DFT results

triclinic Fe6PdPt3Ni4 (P1) was studied in HSE03, where its calculated band gap equals 0.00 eV.